First-principles data

Task: estimate the DFT-PBEsol result for CsRbNa2Cd2O4 (space group C2) (+2.4% biaxial strain in the (001) plane, other dimensions held).
Answer: directionally averaged hole effective mass (harmonic mean) 1.217 m_0, energy difference ΔE with respect to the unstrained lattice 6.474 meV per atom and average in-plane stress (tensile positive) 2.368 GPa

Q: What does hybrid DFT (HSE06) give for BaGa$_{2}$Al$_{2}$O$_{7}$ (space group R32, #155) (remark: doubtful)?
A: The directionally averaged hole effective mass (harmonic mean) is 5.598 m_0.

Task: estimate the DFT-PBEsol result for tetragonal SrZrO$_{3}$ (space group I4/mcm, #140) (at 12 GPa) (remark: doubtful).
Answer: directionally averaged hole effective mass (harmonic mean) 0.826 m_0

Task: estimate the DFT-PBEsol result for KAuS$_{2}$ (space group Cmcm, #63) (on the lattice of RbAuS2).
Answer: directionally averaged hole effective mass (harmonic mean) 1.178 m_0

Task: estimate the DFT (LDA) result for Ar (space group Fm-3m) (at 4.5 GPa).
Answer: directionally averaged hole effective mass (harmonic mean) 1.552 m_0

Q: What does r2SCAN+SOC give for CaBeNH (space group P3m1, #156)?
A: The directionally averaged hole effective mass (harmonic mean) is 0.470 m_0.

Task: estimate the DFT (r2SCAN) result for SrAuSe2 (space group C2/m).
Answer: directionally averaged hole effective mass (harmonic mean) 0.679 m_0

Q: What does r2SCAN+D3(BJ) give for SnH7N3O3 (space group P21/c)?
A: The directionally averaged hole effective mass (harmonic mean) is 2.993 m_0.